DFT results

[PBE0-D3(BJ) on r2SCAN+rVV10 geometries] amorphous CaMgSi2O6, reaction Ca-O + H2 → Ca-H + H-O of one molecule with one Ca-O bond, at one 2.24 Å bond picked for a low transition state, with the attacked Ca bonded to 5 O, and the leaving O to 1 Si, 1 Mg and 1 Ca at angles of 99° and 107° to the bond (remark: a learned potential made the glass): calculated gap of the cell at Γ (before the molecule comes) = 6.59 eV, calculated gap of the cell at Γ (with the molecule beside it, before it reacts) = 6.67 eV
[PBE0-D3(BJ) on r2SCAN+rVV10 geometries] hybrid organosilica glass (SiCOH) with CH2 substituted for one in four bridging oxygens (simulation cell Si32C16O48H32), reaction Si-O + H2S → Si-SH + H-O of one molecule with one Si-O bond, at one 1.63 Å bond picked for a low transition state, with the attacked Si bonded to 3 O and 1 C, and the leaving O to 2 Si at an angle of 138° to the bond (remark: the glass is a bond-switching model): calculated gap of the cell at Γ (before the molecule comes) = 7.13 eV, calculated gap of the cell at Γ (with the molecule beside it, before it reacts) = 6.79 eV, calculated gap of the cell at Γ (at the transition state) = 6.61 eV, calculated gap of the cell at Γ (in the product) = 7.04 eV
[PBE0-D3(BJ) on r2SCAN+rVV10 geometries] borophosphosilicate glass with three B and two P to 14 Si (modelled as Si28B6P4O75), reaction P-O + H2S → P-SH + H-O of one molecule with one P-O bond, at one 1.57 Å bond picked as typical, with the attacked P bonded to 4 O, and the leaving O to 1 P and 1 Si at an angle of 123° to the bond (remark: the glass is a bond-switching model): calculated gap of the cell at Γ (before the molecule comes) = 7.81 eV, calculated gap of the cell at Γ (with the molecule beside it, before it reacts) = 5.96 eV, calculated gap of the cell at Γ (at the transition state) = 6.51 eV, calculated gap of the cell at Γ (in the product) = 6.68 eV
[PBE0-D3(BJ) on r2SCAN+rVV10 geometries] amorphous In2O3, reaction In-O + HCl → In-Cl + H-O of one molecule with one In-O bond, at one 2.33 Å bond picked for a low transition state, with the attacked In bonded to 6 O, and the leaving O to 4 In at angles of 105°, 120° and 134° to the bond (remark: a learned potential made the glass): calculated gap of the cell at Γ (before the molecule comes) = 2.91 eV
[r2SCAN+rVV10] a-C:H with a hydrogen content of 36 at.% (simulation cell C96H54), reaction C=C + NH3 → C(NH2)-CH of one molecule with one C=C bond, at one 1.35 Å bond picked for a low transition state and for a low product, with the attacked C bonded to 1 H and 2 C, and the double bond's other C to 1 H and 2 C at angles of 118° and 126° to the bond (remark: the glass is a bond-switching model): calculated gap of the cell at Γ (before the molecule comes) = 2.04 eV, calculated gap of the cell at Γ (with the molecule beside it, before it reacts) = 2.03 eV, calculated gap of the cell at Γ (at the transition state) = 1.31 eV, calculated gap of the cell at Γ (in the product) = 2.02 eV
[PBE0-D3(BJ) on r2SCAN+rVV10 geometries] glassy InGaZnO4, reaction In-O + H2S → In-SH + H-O of one molecule with one In-O bond, at one 2.07 Å bond picked for a low transition state and for a low product, with the attacked In bonded to 5 O, and the leaving O to 1 Zn, 2 Ga and 1 In at angles of 93°, 117° and 129° to the bond (remark: a learned potential made the glass; the molecule splits at another bond first; the attacked bond doesn't fully break): calculated gap of the cell at Γ (in the product) = 3.03 eV
[PBE0-D3(BJ) on r2SCAN+rVV10 geometries] glassy GeS2, reaction S-S + CH3OH → S-OCH3 + H-S of one molecule with one S-S bond, at one 2.06 Å bond picked for a low transition state, with the attacked S bonded to 1 S and 1 Ge, and the leaving S to 1 S and 1 Ge at an angle of 93° to the bond (remark: a learned potential made the glass; the highest of 2 saddles; a higher saddle may lie on the way): calculated gap of the cell at Γ (at the transition state) = 3.14 eV
[r2SCAN+rVV10] amorphous Nb2O5, reaction Nb-O + H2S → Nb-SH + H-O of one molecule with one Nb-O bond, at one 3.39 Å bond picked for a low transition state, with the attacked Nb bonded to 5 O, and the leaving O to 2 Nb at angles of 113° and 134° to the bond (remark: a learned potential made the glass; the attacked bond doesn't fully break): calculated gap of the cell at Γ (in the product) = 2.29 eV